[r2SCAN+rVV10] Rb₂Li₂Mg₃H₃F₇ (space group Immm): net magnetization = 0.00 Bohr magnetons per atom
[r2SCAN] La₂Sc₃O₇ (space group C2/m): average volume per atom = 12.9 A^3/atom
[HSE06] MgMnB₄ (space group Pbam): calculated E_g^dir = 0.99 eV, theoretical density = 3.89 g/cc, decomposition energy (negative if stable) = 38 meV/atom
[r2SCAN] Cs₂Rb₄O (space group I4/mmm): formation energy per atom = -0.46 eV atom⁻¹
[r2SCAN+rVV10] Ra₆Pt₂TlBi (space group P-6): net magnetization = 0.00 Bohr magnetons per atom
[r2SCAN] Co₃Mn₁₀N₁₃ (space group C2/m): K_0 = 241 GPa
[Boltzmann equation in r2SCAN+U] Pb₄HfMo₃O₁₅ (space group P2₁), temperature: 300: mean relative phonon linewidth at 300 K (r2SCAN+U) = 12.1 %
[r2SCAN] HfTiSnO6 (space group P42nm): net magnetization = 0.00 Bohr magnetons per atom
[anisotropic Eliashberg theory in r2SCAN] ordered TiGe₀.₅Si₁.₅ (space group C222₁): anisotropic Eliashberg T_c (r2SCAN, with any spin-orbit correction) = 0.0 K
[r2SCAN] ZrMo₄Ge₃ (space group I4/mcm): net magnetization = 0.00 Bohr magnetons per atom
[fully quasi-harmonic phonons in HSE06 (with r2SCAN's k-mesh correction)] Sc3HfSi4O13N (space group C2/m): average linear thermal expansion coefficient at 300 K (HSE06, full QHA) = 2.7 ppm/°C
[r2SCAN+rVV10] Lu₃AsSeS (space group Imm2): smallest principal value of ħω_p = 4.68 eV, median-to-maximum ratio of the plasma frequencies along the three principal axes = 0.95, fraction of incident solar radiation absorbed by a flat surface = 42 %, daylight transmittance at a film thickness of 10 nm = 80 %, plasmonic quality factor −ε_1/ε_2 at 633 nm = 0.73, R at 633 nm = 41 %
[r2SCAN+rVV10] ordered InSb₀.₅P₀.₅ (space group I-42d): net magnetization = 0.00 Bohr magnetons per atom
[r2SCAN] YScTe₂Se₂ (space group C2/c): decomposition energy (negative if stable) = 69 meV/atom
[r2SCAN] (1 0 0) Sc₂TiPt₆Al₃ surface (space group I4/mmm): specific surface energy = 1.32 J/m2
[HSE06] ZnGe₇As₂ (space group I-4m2): calculated E_g^dir = 0.16 eV
[r2SCANh] Rb₄NaLu₃Ta₂O₁₂ (space group P2₁2₁2): formation energy per atom = -2.94 eV atom⁻¹
[HSE06] LaSm(BO₃)₂ (space group R-3): average volume per atom = 13.3 A^3/atom
[r2SCAN] YPd₃Se₄ (space group Pm-3n): average volume per atom = 21.4 A^3/atom
[r2SCAN] Mg₄RhPd (space group P4/nbm): r2SCAN electron-phonon resistivity at 300 K in the lowest-resistivity direction, including any SOC correction = 4.97 μΩ cm
[r2SCAN+U] Ta₂V₄O₉ (space group P-1): theoretical density = 6.84 g/cc, decomposition energy (negative if stable) = 61 meV/atom
[r2SCAN+U] BaCu2O4 (space group Fmmm), temperature: 300: r²SCAN+U Boltzmann transport lattice thermal conductivity κ_lat along [001] at 300 K = 6.22 W m⁻¹ K⁻¹
[DD-r2SCANH with spin-orbit coupling] AgVWO6 (space group Cc): calculated bandgap energy = 3.49 eV
[r2SCAN] Zr2Ta3C4O (space group R-3m): shear modulus = 171 GPa, E-modulus = 424 GPa